Calculated properties

Formula & Case & Theory & Remark & Result \\
\hline
hydroxylated α-Al2O3(0001), with 15.3 bridging OH per nm² & those unreacted O-H bonds that were held in place (14 per cell) around the step Ru(dmbd)(CO)3 → Ru(dmbd)(CO)2* + CO (dmbd = 2,3-dimethylbutadiene), 1.4 nm² cell & finite-field PBEsol & not checked against measurements; each bond is taken as a local mode & total integrated IR intensity of their stretching bands before the step (out-of-plane polarization) 72 km/mol \\
hydroxylated α-cristobalite SiO$_{2}$(101) (single silanols, 4.9 OH/nm²) & those unreacted O-H bonds that were held in place (3 per cell) around the step O-SiMe3* + HfCl4 → O-HfCl3* + SiMe3Cl (earlier: SiMe3(NMe2) binds at O-H and loses NMe2 as HNMe2), 1.6 nm² cell & finite-field PBEsol & not checked against measurements; the product may have lower forms; each bond is taken as a local mode & sum of the infrared intensities of their stretching vibrations after the step, for light polarized along the surface normal 30 km/mol \\